compound & symmetry & case & method & density of states within about 0.4 eV of the Fermi level [states/eV per atom] \\
\hline
Ti2WAl & Fm-3m & neutral Al_W defect, 32-atom cell & HSE & 0.407 \\
YRh2NiB & P2/m & Ga_B defect, 1 in 6 & HSE12 & 0.072 \\